Calculated properties

Formula & Symmetry & System & Method & Remark & Si-29 contact hyperfine constant [MHz] & ²⁹Si dipolar hyperfine coupling T (A∥ = a$_{iso}$ + 2T) [MHz] \\
\hline
3C-SiC & - & nearest-neighbor V$_{\mathrm{C}}$–B$_{\mathrm{C}}$ pair, 3C polytype, charge 0, spin 1/2, about Cs symmetry, nucleus: Si with 3 C at 1.86 to 1.91 Å, 3.19 Å from the atom with the most spin, mean of 2 alike & HSE06 hybrid DFT & the isotropic part lacks core polarization & -112 & -16.1 \\
β-Si3N4 & P63/m & interstitial Ir, charge -2, spin 1/2, about C3h symmetry, nucleus: Si with 4 N at 1.73 to 1.75 Å, 3.09 Å from the atom with the most spin, mean of 6 alike & DD-PBE0 on HSE06 geometries & this charge is never the stable one; the isotropic part lacks core polarization & 2.10 & -0.34 \\
diamond cubic Si & Fd$\bar{3}$m & nearest-neighbor Ga$_{\mathrm{Si}}$–Au$_{\mathrm{Si}}$ pair, charge -1, spin 1/2, about Cs symmetry, nucleus: Si with 3 Si at 2.32 to 2.37 Å and 1 Au at 2.39 Å, with the most spin, mean of 2 alike & HSE06 hybrid DFT & the isotropic part lacks core polarization & -108 & -23.1 \\